Computed values

Formula  Symmetry  Case  Functional  Remark  Result  expt.
TiCu2Ge  P4/mmm  -  r2SCAN  -  average DOS within approximately ±0.4 eV of the Fermi level 0.542 states/eV per atom  -
tetragonal FrAuI2Cl(100)  I4/mmm  12.2 Å thick layer  r2SCAN  -  valence band maximum below the vacuum level 6.1 eV  -
monoclinic Rb2Ag2GeS4  C2/c  calcium-on-silver substitution (CaAg) (site 1 of 2), 1/8 substitution  r2SCAN  -  unit-cell parameter a 7.708 angstrom; cell length b 21.83 angstrom; c-axis length 6.427 angstrom; average distance from the impurity site to the 2 nearest atoms 2.691 angstrom; relative change in volume per atom 0.995 %  -
wurtzite magnesium telluride  -  -  HSE06  -  calculated largest Eg near the Fermi energy 3.304 eV; calculated ε(lowest unoccupied) − ε(highest occupied) 3.304 eV  band gap 3.49 eV (β, wurtzite, direct)
trigonal CoNi2Cu2  P-3m1  -  PET-OMat-S (machine-learned potential)  -  volume per atom 11 A^3/atom  -
La2Cu3ZnAl4  P-4m2  neutral Al-on-La antisite, 30-atom cell  PBEsol  -  average DOS within approximately ±0.4 eV of the Fermi level 0.500 states/eV per atom  -
orthorhombic ordered Ga0.5Al0.5P0.25As0.75  Pmm2  neutral gallium vacancy (VGa) (next to 2 As and 2 P), 32-atom supercell, referenced to the pure elements  PBEsol  -  formation energy 4.0 eV  -
orthorhombic iridium monoboride(100)  Pnma  11.5 Å thick layer  LDA  doubtful: it includes the strain energy of another functional's geometry  surface formation energy 1.6 J m⁻²  -
cubic TaRuCoGa  F-43m  neutral tantalum on the gallium site (TaGa), supercell size: 32 atoms  r2SCAN  -  average DOS within approximately ±0.4 eV of the Fermi level 0.340 states/eV per atom; spin polarisation near the Fermi level 94.98 %; total spin magnetic moment of the cell 10 μ_B; largest atomic spin magnetic moment 1.354 μ_B  -
cubic ordered NbMnRuAl0.25Ga0.75  P-43m  -  r2SCAN  -  average DOS within approximately ±0.4 eV of the Fermi level 0.662 states/eV per atom; spin polarisation near the Fermi level -90.43 %; largest atomic spin magnetic moment 1.284 μ_B  -
ZrTa8Nb2  -  (001)-cut slab, ≈7-Å-thick layer with the outermost Ta substituted by V, indices in the ordered crystal's lattice basis  HISS  -  calculated band gap Eg 0.0 eV  -
tetragonal TiCuAl2  P4/mmm  -  mTASK  doubtful: the average over energy may be far from the value at the Fermi level itself, and can even change the other way  average DOS within approximately ±0.4 eV of the Fermi level 0.405 states/eV per atom  -
tetragonal Ce4Pd8CuPtGa6  I-42m  -  r2SCAN  doubtful: the cells may be in different spin or electronic states, so their differences needn't come from the stated change  total magnetic moment per atom 0.2 μB per atom  -
hexagonal HfTaNi6  P-6m2  neutral nickel vacancy (VNi) (site 1 of 2), 24-atom supercell, referenced to the pure elements  r2SCAN-L  doubtful: it includes the strain energy of another functional's geometry  formation energy 1.6 eV  -
orthorhombic Ni2SnSb  Pbcm  -  PET-OMat-S (machine-learned potential)  without LO-TO splitting  top zone-centre optical mode 269 cm^-1  -
Mg2Si  Pnma  Ca substituting for Mg (13-fold site), 1 in 32  HSE06  doubtful: it includes the strain energy of another functional's geometry  substitution energy -1.0 eV  -
rhombohedral HfV3C4(11-20)  R-3m  7.5 Å thick layer  r2SCAN  -  work function φ 3.8 eV  -
monoclinic SbSeCl  C2/m  -  LDA  doubtful: it includes the strain energy of another functional's geometry  formation energy -0.6 eV per atom  -
triclinic NaAgCl6  P-1  sulfur-on-chlorine substitution (SCl) (3-fold site), 1/24 substitution  r2SCAN+D3(BJ)  -  substitution energy 2.2 eV  -
PtTe2  P-3m1  Sn substituting for Te, 1 in 18  optB88-vdW  doubtful: it includes the strain energy of another functional's geometry  substitution energy -0.1 eV  -
tetragonal Nb2Ir6AlSi3  I4mm  -  MACE-MPA-0 (machine-learned potential)  -  shear sound speed (polycrystalline) 2.677 km s⁻¹; Debye characteristic temperature from elastic data 370.4 K  -
Pd4Ni2Ge2Si  Amm2  (010) surface, 16.3 Å film  HISS  -  average DOS within approximately ±0.2 eV of the Fermi level 0.192 states/eV per atom  -
L12 Ni3Sn  Pm-3m  Hf substituting for Sn, 1 in 8  r2SCAN  -  average DOS within approximately ±0.4 eV of the Fermi level 0.745 states/eV per atom  -
spinel mercury chromium selenide  -  neutral selenium on the mercury site (SeHg), 28-atom supercell, referenced to the pure elements  HSE06  doubtful: it includes the strain energy of another functional's geometry  formation energy 1.8 eV  -
NbW3Si8  P4/mmm  -  MS-B86bl  -  average DOS within approximately ±0.4 eV of the Fermi level 0.195 states/eV per atom  -
monoclinic Cs2Mg2KTlTe4  Cm  -  r2SCAN  -  mean separation ⟨d⟩ between thallium and its 3 closest neighbors 3.200 angstrom; mean separation ⟨d⟩ between potassium and its 3 closest neighbors 3.381 angstrom  -
orthorhombic zinc metastannate(010)  Pnc2  7.8 Å thick layer  r2SCAN  -  E_vac − E_CBM 4.5 eV  -
cubic MgScZnIn  F-43m  -  HSE06  doubtful: it includes the strain energy of another functional's geometry  formation energy -0.3 eV per atom  -
orthorhombic Si4CGe3  Pmm2  nitrogen-on-carbon substitution (NC), 1/4 substitution  LDA  doubtful: it includes the strain energy of another functional's geometry  substitution energy -2.0 eV  -
trigonal Sc3Pt2Sn3  P31m  neutral scandium vacancy (VSc), 24-atom supercell, referenced to the pure elements  BEEF-vdW  doubtful: it includes the strain energy of another functional's geometry  formation energy 2.1 eV  -
orthorhombic PdZn5(010)  Amm2  4.2 Å thick layer  PBEsol  -  work function φ 4.2 eV  -
tetragonal NiAgCu2(100)  I4/mmm  7.5 Å thick layer  HISS  doubtful  average DOS within approximately ±0.2 eV of the Fermi level 0.265 states/eV per atom  -